Computed values

r2SCAN gives the recoil ejection of Cl from the surface of β-Si3N4(0001) with 6.0 NH2 and 6.0 NH per nm², then modified (added HCl: 0.7 per nm²) (kick along the outward normal to the Cl atom, which has no covalent bonds to the surface and is outermost, 1.50 nm² cell at 0 K) a Cl-H distance at its nearest contact with the surface (before the kick) of 1.92 Å.